Calculated properties

Formula, Space group, Case, Method, Remark, "Near-Fermi-level density of states (DOS, window half-width ≈ 0.4 eV) [states/eV per atom]"
Au3Ag2Cu7, P-4m2, -, DFT-PBE, doubtful, 0.244
VWGe2Si2, Amm2, "neutral vanadium antisite on the tungsten site, supercell size: 36 atoms", r²SCAN+rVV10, -, 0.342
BaReO3, Pm-3m, "F_O, substituted fraction x = 1/24", DFT-r2SCAN, -, 0.548
Ti2AuCu, P4mm, "Zr substituting for Ti (next to 2 Au, 4 Cu and 8 Ti), 12.5% Zr", DFT-PBEsol, -, 0.593
PtInAl, I-4m2, "V_In⁰, 24-atom supercell at +3.6% (001) epitaxial strain", DFT-PBEsol, -, 0.418
W2GeSi3, Aem2, "Al_Si (next to 5 Si and 5 W), 5.56% Al substitution", DFT-PBEsol, -, 0.172
C15 Laves phase TaV2, -, -, DFT-r2SCAN, doubtful, 0.995
Si7C, Cm, "C_Si⁰ (site 6 of 7), supercell size: 32 atoms", DFT-PBEsol, -, 0.183
Mo3ReS8, Pmm2, "Cr_Mo (site 3 of 3), substituted fraction x = 1/6", DFT (LDA), doubtful, 0.271
Au5CuSn6, P-3m1, -, r²SCAN+SOC, -, 0.320
TiRu, R-3m, -, DFT-r2SCAN, -, 0.223
InGaNSb, P3m1, "Sn substituting for Ga, 11.1% Sn", DFT (LDA), -, 0.225
GeSSe, P-3m1, -, PBE+D3(BJ), -, 0.213
Ca2Cu6P5, I4/mmm, "Te substituting for P (site 1 of 3), 20% Te", r²SCAN+rVV10, -, 0.290
Pd5NiTe6, P-3m1, -, DFT-PBE, -, 0.579
breithauptite (nickel antimonide), -, -, DFT-PBE, -, 0.520